- Ni7PtSi8 [P-1], B interstitial (B(i)): r²SCAN relaxation volume of one B interstitial 9.2 Å^3, change in total magnetization of the cell upon insertion of one B atom 0.00 Bohr magnetons
- antiperovskite La3AlN [Pm-3m], (211) surface: r²SCAN work function 2.5 eV
- Y4Pt3Zn [Pmm2]: r²SCAN formation energy -1.1 eV/atom
- HgWO4 (mercury tungstate) [C2/c]: r2SCAN+rVV10 net magnetic moment μ 0.0 Bohr magnetons per atom